DFT results

anion-doped polar o-ZrO2 with 3.12% of the anion sites occupied by C and 3.12% of the O sites vacant as charge compensation, supercell of Zr32C2O60, σij = 0 for all components; GGA-PBEsol (remark: not checked against measurements); lattice constant a 5.229 Å; lattice constant b 5.076 Å; lattice constant c 5.093 Å
GaN, layered hexagonal, buckling suppressed by constraint, cation-site dopants Li (12.5%) and Ta (12.5%), zero stress, one Ga36Li6Ta6N48 special quasirandom structure (SQS); r²SCAN (remark: not checked against measurements); lattice constant a 3.355 Å; lattice constant c 4.668 Å
Sc-substituted SrZrO3 perovskite (2 Sc replacing Zr, 1 O vacancy, 8-f.u. cell), most stable configuration found, stress-free, Pm symmetry, pseudocubic setting (a ≤ b ≤ c); GGA-PBEsol (remark: not checked against measurements); lattice constant a 4.077 Å; lattice constant b 4.078 Å; lattice constant c 4.085 Å; volume per formula unit 67.91 Å³; mean bond angle at the anions that join octahedra 155.6 degrees; largest deviation of a cell angle from 90° 0.4 degrees
perovskite superlattice with CaTiO3 and CaHfO3 layered parallel to the (001) plane, layer thicknesses of 1 and 1 cation planes, no external stress, P21 phase, pseudocubic a ≤ b; r2SCAN+rVV10 (remark: not checked against measurements); lattice constant a 3.898 Å; lattice constant b 3.908 Å; lattice constant c 3.892 Å; volume per formula unit 59.26 Å³; mean bond angle at the anions that join octahedra 149.6 degrees; largest deviation of a cell angle from 90° 1.5 degrees
AlN, layered hexagonal, buckling suppressed by constraint, cation-site dopants Mg (6.25%) and Mo (2.08%), zero stress, one Al44Mg3MoN48 special quasirandom structure (SQS); GGA-PBEsol (remark: not checked against measurements); lattice constant a 3.320 Å; lattice constant c 4.167 Å
AlN, layered hexagonal, buckling suppressed by constraint, cation-site dopants Sr (12.5%) and Hf (12.5%), zero stress, one Al36Sr6Hf6N48 special quasirandom structure (SQS); r²SCAN (remark: not checked against measurements); lattice constant a 3.518 Å; lattice constant c 4.299 Å
layered hexagonal (held flat) ZnO with Ce on 4.17% of the cation sites and compensating vacancies on 4.17% of the cation sites, stress-free, one quasi-random Zn44Ce2O48 cell; r²SCAN (remark: not checked against measurements); lattice constant a 3.431 Å; lattice constant c 4.481 Å
GaN, layered hexagonal, buckling suppressed by constraint, cation-site dopants Sr (4.17%) and Ti (4.17%), zero stress, one Ga44Sr2Ti2N48 special quasirandom structure (SQS); LDA (remark: not checked against measurements); lattice constant a 3.325 Å; lattice constant c 4.655 Å